Crystal; Symmetry; System; Method; Remark; Result
rhombohedral HfZrSnS6; R3, #146; freestanding sheet, 3 layers; rVV10; -; electron affinity 6.09 eV
ScPt2Ag; I4/mmm; Li substituting for Ag, 1 in 8; HSE; -; density of states within about 0.4 eV of the Fermi level 0.272 states/eV per atom
tetragonal Hf8Si; I4/mmm, #139; -; r2SCAN+SOC; -; density of states within about 0.2 eV of the Fermi level 0.906 states/eV per atom
tetragonal Sc4CSn2; I4/mmm, #139; (001) face, 7.4 Å film; GGA-PBEsol; -; ionization energy 3.94 eV
monoclinic Mg6Sn5Bi; C2/m, #12; substitutional Ge on the Sn site (site 3 of 3), 1 in 10; HSE12; -; density of states within about 0.4 eV of the Fermi level 0.341 states/eV per atom
monoclinic Ba2Sn3PbTe6; Cm, #8; -; GGA-PBEsol; -; "hole mass (harmonic mean over directions) 0.212 m_e; energy of mixing from BaPb2Te3 and BaSn2Te3 in the P-3m1 structure 0.763 meV/atom"
LaFeCoAsN; Cmc21; -; MACE-MPA-0 (machine-learned potential); -; volume 14.2 Å³ per atom
tetragonal CaRh2GeP; I4mm, #107; -; LDA; -; density of states within about 0.4 eV of the Fermi level 0.511 states/eV per atom
trigonal SrFeO6I; P312, #149; (11-20) face, 5.2 Å film; HSE; not the ground state; "mean distance to the nearest neighbour 1.843 Å; distance between the film's outermost nuclei 4.047 Å; shortest distance between two atoms 1.644 Å"
La3MoO6; R-3; neutral Cu interstitial, 40-atom cell; CAM-B3LYP; not the ground state; "calculated widest gap near the Fermi level 4.090 eV; calculated gap between filled and empty levels 4.090 eV; net spin moment of the cell 11 μB; largest spin moment on one atom 2.024 μB"
Co2FeAl; Fm-3m; Ru substituting for Co, 12.5% Ru; GGA-PBEsol; -; "density of states within about 0.4 eV of the Fermi level 0.453 states/eV per atom; spin polarisation near the Fermi level -1.49 %; net spin moment of the cell 18.89 μB; largest spin moment on one atom 2.763 μB"
tetragonal CrTaC2; P4/mmm, #123; (110) face, 4.3 Å film; r2SCAN+SOC; doubtful: it includes the strain energy of another functional's geometry; surface energy 1.85 J/m²
triclinic Ta2NbMo2S10; P1, #1; substitutional N on the S site (site 5 of 10), 1 in 20; rVV10; -; substitution energy 1.34 eV
tetragonal FePdP; P4/nmm, #129; (100) face, 9.0 Å film; LDA; -; magnetic moment 0.46 μB per atom
rhombohedral Na3LuCl6; R-3, #148; (11-20) face, 14.0 Å film; GGA-PBEsol; -; surface energy 0.29 J/m²
tetragonal SrCu2O2; I4_1/amd, #141; substitutional Te on the Cu site, 1 in 12; GAM; doubtful: it includes the strain energy of another functional's geometry; substitution energy 0.68 eV
Ba6Mg6AsP5H6; P31m; -; PET-MAD-S 1.6 (machine-learned potential); -; formation energy -0.96 eV per atom
ZrSnS3Se; C2/m; neutral S-on-Sn antisite (next to 6 S), 24-atom cell, from the pure elements; MACE-MPA-0+D3(BJ) (machine-learned potential); -; formation energy 3.07 eV
tetragonal Hf3ZrRh2; P4mm, #99; substitutional Ta on the Hf site (next to 5 Hf, 4 Rh and 4 Zr), 1 in 12; r²SCAN; -; "lattice constant a 3.252 Å; lattice constant c 10.56 Å; mean distance from the doped site to its 13 nearest neighbours 3.040 Å; change in volume per atom -0.793 %"
monoclinic Y6CoNiTe2; Pm, #6; -; HSE; -; "density of states within about 0.4 eV of the Fermi level 0.651 states/eV per atom; energy of mixing from Y3CoTe and Y3NiTe in the P21/m structure 7.275 meV/atom"
WTi3O8; Pmm2; neutral O vacancy (site 4 of 6), 24-atom cell; HISS; -; "net spin moment of the cell 0.000 μB; largest spin moment on one atom 0.405 μB"
tetragonal Cu4Si; I4/m, #87; (110) face, 11.9 Å film; LDA; -; density of states within about 0.2 eV of the Fermi level 0.299 states/eV per atom
monoclinic KFeCr2O8; C2/m, #12; neutral Cr self-interstitial, 36-atom cell, from the pure elements; r²SCAN; "not the ground state; doubtful"; formation energy -1.64 eV
hexagonal FePt3; P6_3/mmc, #194; (10-11) face, 9.7 Å film; TASK; -; work function 4.52 eV
MgRhPdZn; F-43m; (110) surface, 8.6 Å film; HISS+SOC; -; work function 4.34 eV
rhombohedral TiCoSi4; R-3m, #166; (11-20) face, 3.6 Å film; HSEsol; -; density of states within about 0.2 eV of the Fermi level 0.333 states/eV per atom
orthorhombic TiTaB3; Cmcm, #63; (001) face, 6.1 Å film; r²SCAN; -; work function 4.23 eV
ScSbSeTe2; -; substitutional Bi on the Se site in a sheet, 1 in 4; r²SCAN; -; "lattice constant a 4.099 Å; lattice constant b 7.426 Å; height between the outermost atoms 7.003 Å; mean distance from the doped site to its 3 nearest neighbours 3.013 Å; change in area per atom 0.568 %"
hexagonal LaFe2Ga9; P6/mmm, #191; neutral Ga monovacancy (10-fold site), 24-atom cell, from the pure elements; SevenNet-l3i5 (machine-learned potential); -; formation energy 0.75 eV
tetragonal CuGa3As2Se2; P-4m2, #115; -; optB88-vdW; -; calculated gap between filled and empty levels 0.000 eV
tetragonal Pt9AlSn2; P4/mmm, #123; neutral Sn monovacancy, 24-atom cell; HSE; -; density of states within about 0.4 eV of the Fermi level 0.503 states/eV per atom
tetragonal MnPd14Cu; P4/mmm, #123; substitutional Zn on the Pd site (site 4 of 5), 1 in 28; r²SCAN; -; "lattice constant a 5.502 Å; lattice constant c 7.750 Å; mean distance from the doped site to its 12 nearest neighbours 2.702 Å; change in volume per atom -0.434 %"